First-principles data

r2SCAN+rVV10 run on GaAl2As3 (space group I-4m2, #119) finished: E_f = -0.55 eV/atom
r2SCAN run on Zr4O5N2 (space group Cc, #9) finished: E_f = -3.11 eV/atom
r2SCAN run on Li3Hg (space group Pm-3m, #221) finished: E_f = -0.26 eV/atom
HSEsol run on LiBe2AlS4 (space group Pc, #7) finished: E_f = -1.29 eV/atom
r2SCAN run on HfTaB2N (space group R3m, #160) finished: E_f = -1.12 eV/atom
r2SCAN+rVV10 run on YBiO4 (space group P2/c, #13) finished: E_f = -2.28 eV/atom
r2SCAN run on TaMo3 (space group Fm-3m, #225) finished: E_f = -0.12 eV/atom
r2SCAN+U run on Na9Li3Fe6(PO4)8 (space group R3, #146) finished: E_f = -2.33 eV/atom